Task: estimate the r²SCAN result for Zn3Se2S [Cc] (T = 600 K).
Answer: wavenumber below which vibrational modes carry 50% of the heat current 38 cm^-1 and wavenumber below which vibrational modes carry 90% of the heat current 87 cm^-1

Task: estimate the r²SCAN result for rhombohedral scandium(III) fluoride [R-3c] (T = 300 K).
Answer: wavenumber below which vibrational modes carry 50% of the heat current 173 cm^-1 and wavenumber below which vibrational modes carry 90% of the heat current 377 cm^-1